Within DFT-r2SCAN, Sn substituting for Ga in chalcopyrite CuGaS2 in I-42d (1 in 8) (remark: doubtful) is found to have a total spin magnetic moment of the cell of 0.111 μ_B and a largest atomic spin magnetic moment of 0.019 μ_B.
Within DFT-r2SCAN, a neutral S vacancy (site 4 of 4) in W2VSnS8 in Imm2 (24-atom cell) is found to have a total spin magnetic moment of the cell of 2.004 μ_B and a largest atomic spin magnetic moment of 1.230 μ_B.